## C2I4O2Pt2 in C2/c, under 6 GPa
rVV10 results
directionally averaged hole effective mass (harmonic mean): 1.423 mₑ

## Sr2CaNbO6 in C2/m
MACE-MPA-0 (machine-learned potential) results
volume per atom: 14.8 A^3/atom